DFT results

| compound | symmetry | case | theory | remark | electron affinity [eV] | lab value |
|---|---|---|---|---|---|---|
| ordered BiSbS<sub>1.5</sub>Te<sub>1.5</sub> | Cm | atomically thin sheet, layer count 1 | PBE+D3(BJ) | - | 4.64 | - |
| Al<sub>3</sub>InSc<sub>2</sub>N<sub>6</sub>(10-10) surface | P31m | 14.8 Å thick film | LDA | - | 2.49 | - |
| ordered CsO<sub>3</sub>Br<sub>0.5</sub>Cl<sub>0.5</sub>(010) surface | Cm | 9.6 Å thick film | PBEsol | - | 2.25 | - |
| AlGaBAs<sub>3</sub>(11-20) surface | P3m1 | 9.6 Å thick film | HSE06@PBE | - | 4.11 | - |
| Hf<sub>2</sub>PbSrO<sub>6</sub>(100) surface | I-42m | 11.4 Å thick film | PBEsol | - | 2.78 | - |
| ordered GeS<sub>0.5</sub>Se<sub>0.5</sub>(010) surface | Cm | 3.8 Å thick film | LDA | - | 4.37 | - |
| ordered In<sub>0.5</sub>Al<sub>0.5</sub>Se | - | atomically thin sheet | r²SCAN | - | 3.64 | - |
| rocksalt stannous telluride(001) surface | Fm-3m | 18.9 Å thick film | HSEsol | doubtful: the step to a band edge, which was taken from another method's bands, may not hold here | 3.77 | SnTe (Fm-3m): electron affinity = 4.2 eV (8e+20 carriers per cm³, from Al-Al2O3-SnTe junction, tunnelling) |
| diniobium pentoxide (Nb<sub>2</sub>O<sub>5</sub>) | Pmmn | (010) facet, 6.5 Å thick film | PBE | - | 3.87 | Nb2O5 (phase not stated): electron affinity = 4.25 eV (from conduction band minimum versus vacuum) |
| ZrO2 | - | (100) film, about 8 Å thick, with S for the outermost O | PBE0@PBE | - | 4.31 | - |
| ordered AlP<sub>0.6</sub>As<sub>0.4</sub> | - | (100)-oriented film, approximately 8 Å thick, {110} in cubic notation | r2SCAN+D4 | - | 4.22 | - |
| Sn2GeSe6 | R-3 | sheet, 3 layers | HSE06 | - | 5.33 | - |
| InGaAlAs3 | - | (010) film, about 10 Å thick ({100} on the underlying tetragonal axes), with P for the outermost As | PW91 | - | 4.32 | - |
| InBPSb(11-20) surface | P3m1 | 7.9 Å thick film | HSE06@PBE | - | 3.66 | - |
| Sc<sub>3</sub>Li<sub>2</sub>NaN<sub>3</sub>Cl<sub>3</sub>(010) surface | Cm | 15.0 Å thick film | PBE | - | 1.78 | - |
| gamma-gallium monoselenide | - | atomically thin sheet, 4 layers thick | PBE+D3(BJ) | doubtful | 4.05 | GaSe (phase not stated): electron affinity = 3.35 eV |
| rutile zinc(II) fluoride(001) surface | P4<sub>2</sub>/mnm | 4.7 Å thick film | HSE06@PBE | - | 3.46 | - |
| M'-type yttrium orthotantalate(010) surface | - | 11.1 Å thick film | PBE | - | 3.43 | - |
| SnHfS<sub>4</sub>(010) surface | Pc | 18.9 Å thick film | AM05 | - | 5.38 | - |
| Ga<sub>2</sub>InPSb<sub>2</sub>(100) surface | I-4m2 | 8.5 Å thick film | PBEsol+D3(BJ) | - | 4.17 | - |
| magnesium metasilicate (MgSiO<sub>3</sub>) | C2/m | (100) facet, 20.7 Å thick film | PBEsol | - | 3.27 | - |
| CdI2-type hafnium(IV) sulfide | - | atomically thin sheet, 3 layers thick | optB88-vdW | - | 5.41 | - |
| In<sub>3</sub>Se<sub>2</sub>S | Cm | atomically thin sheet, layer count 1 | PBEsol+D3 | - | 4.57 | - |
| GeMg<sub>2</sub>Se<sub>3</sub>(11-20) surface | P-3m1 | 3.9 Å thick film | rev-vdW-DF2 | - | 3.76 | - |